First-principles data

1. m-HfO$_{2}$(010) sandwiched by Pt(111) electrodes, Hf atom (bonded to 6 O at 1.98 to 2.69 Å and 1 F at 2.13 Å; bonded to the added F; 3.0 Å into the monoclinic HfO2(010) from the electrode's outer plane) at interstitial F (1.9 Å into the monoclinic HfO2(010) from the electrode's outer plane) in a stack: PBEsol ΔSCF on r²SCAN geometries (remark: atoms' shifts narrowly missed their lab check; one small model of the interface; the frozen core made Hf's shifts 21% too large in test molecules) Hf 4f BE shift vs. the same atom without the defect 0.10 eV, initial-state contribution to the Hf 4f core-level shift relative to the same atom without the defect -0.08 eV, final-state component of the Hf 4f CLS vs. the same atom in the defect-free cell 0.18 eV
2. TaN(001)/monoclinic HfO$_{2}$(001)/TaN(001), Hf atom (bonded to 5 O at 1.99 to 2.25 Å and 1 Cl at 2.52 Å; bonded to the added Cl; 3.5 Å into the monoclinic HfO2(001) from the electrode's outer plane) at Cl on O's site (2.2 Å into the monoclinic HfO2(001) from the electrode's outer plane) in a stack: LAK ΔSCF on r²SCAN geometries (remark: atoms' shifts narrowly missed their lab check; one small model of the interface; the stack has a lower, rebuilt form; without the defect, a final state screened by an electron from the metal, up to 1 eV under the poorly screened one; a final state screened by an electron from the metal, up to 1 eV under the poorly screened one; the frozen core made Hf's shifts 21% too large in test molecules) Hf 4f BE shift vs. the same atom without the defect -0.08 eV